Task: estimate the r2SCAN result for Rb2TiTe3O12 in R-3m.
Answer: shear modulus G 90 GPa and modulus of elasticity in tension 219 GPa

Task: estimate the r²SCAN+rVV10 result for ordered BeTe0.75Se0.25 in #115.
Answer: shear modulus G 46 GPa and modulus of elasticity in tension 111 GPa

Q: What does r2SCAN give for Zn3NiTi8 in #123?
A: The shear modulus G is 58 GPa and the modulus of elasticity in tension is 150 GPa.

Q: What does r2SCAN give for Ga2Ca5N4 in #64?
A: The shear modulus G is 52 GPa and the modulus of elasticity in tension is 126 GPa.

Task: estimate the r²SCAN+rVV10 result for Ba4CeO6 in R-3c.
Answer: shear modulus G 32 GPa and modulus of elasticity in tension 86 GPa

Task: estimate the r2SCAN result for Ru2TaY in #225.
Answer: shear modulus G 77 GPa and modulus of elasticity in tension 203 GPa

In experiments on Fe2NiO4 (Fd-3m), the shear modulus is 73.4 GPa (polycrystal, 298 K) and the Young's modulus is 180 GPa.
Task: estimate the r²SCAN+rVV10 result for inverse spinel Fe2NiO4 in #74.
Answer: shear modulus G 72 GPa and modulus of elasticity in tension 194 GPa

Task: estimate the r2SCAN result for pyrochlore Hf2Y2O7 in #227.
Answer: shear modulus G 103 GPa and modulus of elasticity in tension 260 GPa

Q: What does r²SCAN+rVV10 give for CsAsBr4 in #12?
A: The shear modulus G is 5 GPa and the modulus of elasticity in tension is 14 GPa.

Q: What does r²SCAN+rVV10 give for Ga4Na2O7 in #162?
A: The shear modulus G is 64 GPa and the modulus of elasticity in tension is 167 GPa.

Q: What does r2SCAN give for Ir5MgSc6 in #71?
A: The shear modulus G is 69 GPa and the modulus of elasticity in tension is 181 GPa.

Q: What does r2SCAN give for CdAs2 in #96?
A: The shear modulus G is 22 GPa and the modulus of elasticity in tension is 59 GPa.

Task: estimate the r²SCAN+U result for delafossite RhCuO2.
Answer: shear modulus G 46 GPa and modulus of elasticity in tension 127 GPa

Q: What does r2SCAN give for Ga3Co4Fe in #123?
A: The shear modulus G is 97 GPa and the modulus of elasticity in tension is 249 GPa.

Task: estimate the r2SCAN result for Al3Mn4Ti2 in #139.
Answer: shear modulus G 53 GPa and modulus of elasticity in tension 131 GPa

Q: What does r2SCAN give for Ra4OF6 in #137?
A: The shear modulus G is 18 GPa and the modulus of elasticity in tension is 47 GPa.

Task: estimate the r2SCAN result for AlVB in #63.
Answer: shear modulus G 147 GPa and modulus of elasticity in tension 347 GPa

Q: What does r2SCAN give for In4CdP4Se in #160?
A: The shear modulus G is 30 GPa and the modulus of elasticity in tension is 77 GPa.

Task: estimate the r²SCAN+rVV10 result for ordered HgTe0.8S0.2 in #156.
Answer: shear modulus G 11 GPa and modulus of elasticity in tension 30 GPa

Q: What does r2SCAN give for Zn5Se4S in I-4?
A: The shear modulus G is 31 GPa and the modulus of elasticity in tension is 81 GPa.

Q: What does r2SCAN give for Mn7InN2 in P4/mmm?
A: The shear modulus G is 70 GPa and the modulus of elasticity in tension is 173 GPa.

Q: What does r2SCAN give for Tl2Er in #65?
A: The shear modulus G is 28 GPa and the modulus of elasticity in tension is 73 GPa.

Task: estimate the r2SCAN result for Hf9W4Ni in P63/mmc.
Answer: shear modulus G 62 GPa and modulus of elasticity in tension 163 GPa

Q: What does r2SCAN give for Al2CoY in #63?
A: The shear modulus G is 52 GPa and the modulus of elasticity in tension is 132 GPa.

Q: What does r2SCAN give for IrCo in #141?
A: The shear modulus G is 128 GPa and the modulus of elasticity in tension is 332 GPa.

Q: What does PBEsol give for Hf2SnN MAX phase in P63/mmc?
A: The shear modulus G is 86 GPa and the modulus of elasticity in tension is 219 GPa.

Task: estimate the r²SCAN+rVV10 result for ScGeTe3 in #11.
Answer: shear modulus G 10 GPa and modulus of elasticity in tension 28 GPa

Q: What does r²SCAN+rVV10 give for full-Heusler Pd2MgSb?
A: The shear modulus G is 32 GPa and the modulus of elasticity in tension is 89 GPa.

Task: estimate the r2SCAN result for CaBe2N2 in I4/mcm.
Answer: shear modulus G 70 GPa and modulus of elasticity in tension 176 GPa

Task: estimate the r2SCAN result for PrHf4N6 in Cmcm.
Answer: shear modulus G 138 GPa and modulus of elasticity in tension 344 GPa

Task: estimate the r2SCAN result for Ta3SiC in #63.
Answer: shear modulus G 134 GPa and modulus of elasticity in tension 341 GPa

Task: estimate the r2SCAN result for Ni7Sc3Si4 in #12.
Answer: shear modulus G 77 GPa and modulus of elasticity in tension 200 GPa